First-principles data

formula	system	method	remark	¹⁷O C_Q [MHz]	quadrupole asymmetry parameter η
low-density amorphous InGaZnO4 (5.53 g/cm³)	O atom (bonded to 1 In, 1 Ga and 1 Zn; 3.58 Å from the defect) at an O vacancy (charge 0; the missing O was bonded to 2 In and 2 Ga; nearest metals Ga at 1.7 Å, In at 1.8 Å, In at 2.4 Å, Ga at 2.5 Å and In at 3.3 Å)	r2SCAN meta-GGA	such values missed their lab check; a learned potential made the glass	4.98	0.53